{"compound": "high-temperature tetragonal niobium oxyphosphate", "method": "HSE06", "theoretical bandgap energy [eV]": 4.89}
{"compound": "SrNiAgZn2", "space_group": "#63", "method": "PBEsol", "theoretical bandgap energy [eV]": 0.00}
{"compound": "V2Cr3", "space_group": "#139", "system": "-0.5% (110) biaxial strain", "method": "LDA", "theoretical bandgap energy [eV]": 0.00}
{"compound": "AgPd", "space_group": "#129", "system": "superlattice, 4/4 stacking", "method": "SG4", "theoretical bandgap energy [eV]": 0.00}